DFT results

Within PBEsol, the lead tin selenide PbSnSe$_2$ [C2/m] is found to have a unit-cell edge length a of 7.375 angstrom, a cell length b of 4.260 angstrom, a c of 20.85 angstrom, a calculated density of 7.361 g/cc, an average distance from each atom to its closest neighbor of 3.000 angstrom and a Se–neighbour distance averaged over the 6 closest atoms of 3.011 angstrom.